Q: What does GGA-PBEsol give for NiCo2Ga3 (space group P4/mmm, No. 123)?
A: The theoretical density is 9.200 g/cm3, the average distance from each atom to its closest neighbor is 2.468 angstrom, the length of lattice vector a is 2.782 angstrom, the unit cell dimension c is 8.996 angstrom and the average distance from the Ga site to its 8 nearest neighbors is 2.473 angstrom.

Task: estimate the DD-r2SCANH result for Li4CdN2 (space group R-3m).
Answer: calculated energy band gap 1.86 eV

Q: What does GGA-PBEsol give for Li2CdGeBr6 (space group R3, No. 146) (lattice fixed to that of Li2CdSnBr6)?
A: The softest optical mode frequency at q = 0 (negative if unstable) is 51.47 1/cm, the mean clamped-ion dielectric constant is 4.840, the polarization-averaged long-wavelength refractive index is 2.200 and the ne − no is 0.029.

Task: estimate the SCAN0 result for MgZnPbSnS4 (space group P2/m, No. 10).
Answer: calculated energy band gap 1.19 eV

When unstrained NaCl (NaCl structure, Fm-3m) is measured, the band gap is 8.6 eV.
Task: estimate the QSGW result for rock-salt sodium chloride (space group Fm-3m, No. 225) (+1.6% (110) biaxial strain).
Answer: calculated energy band gap 9.26 eV

Task: estimate the HSE result for Ca4N2ClI (space group P-6m2, No. 187) (-2% [11-20] uniaxial strain) (remark: without LO-TO splitting).
Answer: top zone-centre optical mode 506 1/cm

As measured, AgGaSe2 (I-42d) has a formation enthalpy of -239.4 kJ/mol, or -0.6203 eV/atom (298 K, EMF).
Q: What does GAM give for silver gallium selenide (space group P-4m2, No. 115)?
A: The heat of formation is -0.39 eV atom⁻¹.

Task: estimate the GGA-PBEsol result for LiBeAs (space group P-6m2, No. 187).
Answer: heat of formation 0.21 eV atom⁻¹